{"compound": "Cu3VSe4", "space_group": "P-43m", "system": "(100) surface, ending in half a plane of Cu over 2 Se, from the bulk band edges", "method": "DFT-HSE06", "E_vac − E_VBM [eV]": 4.87}
{"compound": "La2CrO6 (001)", "space_group": "C2/c", "system": "top layer LaO, then O, from the bulk band edges", "method": "DFT-HSE06", "E_vac − E_VBM [eV]": 6.06}
{"compound": "Ba2MnUO6 (100)", "space_group": "Fm-3m", "system": "top layer half a layer of Ba2O2, then MnUO4, from the bulk band edges", "method": "DFT-HSE06", "E_vac − E_VBM [eV]": 3.32}
{"compound": "Sr2YbTaO6 (10-1)", "space_group": "P21/c", "system": "top layer O, then O and O, from the bulk band edges", "method": "DFT-r2SCAN", "E_vac − E_VBM [eV]": 5.61}
{"compound": "Li2SnF6 (001)", "space_group": "P42/mnm", "system": "top layer LiF2, then SnF2, from the bulk band edges", "method": "DFT-r2SCAN", "E_vac − E_VBM [eV]": 9.11}
{"compound": "Zn2Ni11O13 (011)", "space_group": "Immm", "system": "top layer half a layer of Zn, then O, Ni, O, Ni, O, Ni, O and Zn, from the bulk band edges", "method": "r2SCAN+U", "E_vac − E_VBM [eV]": 5.28}
{"compound": "Cs2AgCl3 (012)", "space_group": "Pnma", "system": "top layer Cs, then AgCl2, Cs and Cl, from the bulk band edges", "method": "DFT-HSE06", "E_vac − E_VBM [eV]": 6.18}
{"compound": "Ge (100)", "space_group": "P43212", "system": "top layer Ge, then Ge, Ge and Ge, from the bulk band edges", "method": "DFT-HSE06", "E_vac − E_VBM [eV]": 4.95, "expt.": "Ge (Fd-3m): ionisation energy 4.8 eV (vacuum-cleaved surface)"}
{"compound": "Gd2SiO5", "space_group": "P21/c", "system": "(10-1) surface, ending in O over 2 O, from the bulk band edges", "method": "DFT-r2SCAN", "E_vac − E_VBM [eV]": 6.75}
{"compound": "Mg2GeS4 (100)", "space_group": "Pnma", "system": "top layer Mg, then 2 S, from the bulk band edges", "method": "DFT-HSE06", "E_vac − E_VBM [eV]": 7.63}
{"compound": "Sr2YTaO6", "space_group": "P21/c", "system": "(10-1) surface, ending in O over O and O, from the bulk band edges", "method": "DFT-HSE06", "E_vac − E_VBM [eV]": 6.89}
{"compound": "CaCo2F6 (10-11)", "space_group": "P-31m", "system": "top layer F, then F and Co, from the bulk band edges", "method": "DFT-HSE06", "E_vac − E_VBM [eV]": 7.40}
{"compound": "InSb3S6 (100)", "space_group": "P21/m", "system": "top layer Sb, then S, from the bulk band edges", "method": "DFT-HSE06", "E_vac − E_VBM [eV]": 5.36}
{"compound": "BiAuOTe", "space_group": "P4/nmm", "system": "(111) surface, ending in half a plane of Au over Bi, from the bulk band edges", "method": "DFT-HSE06", "E_vac − E_VBM [eV]": 4.90}
{"compound": "2H-CuInO2 (10-10)", "space_group": "P63/mmc", "system": "top layer CuO2, then 2 In, from the bulk band edges", "method": "DFT-r2SCAN", "E_vac − E_VBM [eV]": 5.16}
{"compound": "LaInTeO6 (10-10)", "space_group": "P312", "system": "top layer La, then 2 O, from the bulk band edges", "method": "DFT-r2SCAN", "E_vac − E_VBM [eV]": 5.33}
{"compound": "SrLaCuSe3", "space_group": "Cmcm", "system": "(130) surface, ending in Cu over SrSe, from the bulk band edges", "method": "r2SCAN+rVV10", "E_vac − E_VBM [eV]": 4.32}
{"compound": "Ba(N3)2", "space_group": "P21/m", "system": "(101) surface, ending in 2 N over N, from the bulk band edges", "method": "DFT-r2SCAN", "E_vac − E_VBM [eV]": 6.89}
{"compound": "CdZnSe2 (11-20)", "space_group": "R3m", "system": "top layer CdZnSe2, then CdZnSe2, from the bulk band edges", "method": "DFT-HSE06", "E_vac − E_VBM [eV]": 6.09}
{"compound": "tetragonal SrHfO3", "space_group": "I4/mcm", "system": "(110) surface, ending in O over Hf2O2, from the bulk band edges", "method": "DFT-HSE06", "E_vac − E_VBM [eV]": 6.65}
{"compound": "NbS2Cl2 (001)", "space_group": "C2/m", "system": "top layer S, then 2 Cl, S and 2 Nb, from the bulk band edges", "method": "DFT-HSE06", "E_vac − E_VBM [eV]": 6.13}
{"compound": "AuPS4 (110)", "space_group": "P-1", "system": "top layer S, then S and S, from the bulk band edges", "method": "DFT-HSE06", "E_vac − E_VBM [eV]": 6.43}
{"compound": "BaMg2P2", "space_group": "P-3m1", "system": "(0001) surface, ending in Mg over P, from the bulk band edges", "method": "DFT-HSE06", "E_vac − E_VBM [eV]": 4.27}
{"compound": "Rb2UO4 (001)", "space_group": "I4/mmm", "system": "top layer Rb, then O, from the bulk band edges", "method": "DFT-r2SCAN", "E_vac − E_VBM [eV]": 3.72}
{"compound": "NaBa2ReO6 (100)", "space_group": "Fm-3m", "system": "top layer half a layer of Ba, then O, from the bulk band edges", "method": "DFT-r2SCAN", "E_vac − E_VBM [eV]": 4.22}
{"compound": "ZnGa2O4 (110)", "space_group": "Imma", "system": "top layer half a layer of Ga, then ZnGaO4, from the bulk band edges", "method": "DFT-r2SCAN", "E_vac − E_VBM [eV]": 6.38}
{"compound": "Na2VO(P2O7)", "space_group": "P21/c", "system": "(100) face, top layer O (out of NaO), then Na (out of NaO) and OP, from the bulk band edges", "method": "r2SCAN+U", "E_vac − E_VBM [eV]": 6.44}
{"compound": "CsTmZnTe3 (001)", "space_group": "Cmcm", "system": "top layer half a layer of CsZnTe, then Te, from the bulk band edges", "method": "r2SCAN+rVV10", "remark": "4f levels left out", "E_vac − E_VBM [eV]": 4.48}
{"compound": "PbZr3O8 (112)", "space_group": "I-42m", "system": "top layer 2 O, then O, from the bulk band edges", "method": "DFT-HSE06", "E_vac − E_VBM [eV]": 7.82}
{"compound": "FePtSbO6 (0001)", "space_group": "P-31c", "system": "top layer half a layer of Fe, then 3 O, from the bulk band edges", "method": "r2SCAN+U", "E_vac − E_VBM [eV]": 8.21}
{"compound": "Ca2PtO4", "space_group": "Pbam", "system": "(010) surface, ending in Ca over O, from the bulk band edges", "method": "DFT-HSE06", "E_vac − E_VBM [eV]": 4.87}
{"compound": "half-Heusler YPdSb (100)", "system": "top layer YSb, then Pd, from the bulk band edges", "method": "DFT-r2SCAN", "E_vac − E_VBM [eV]": 3.37}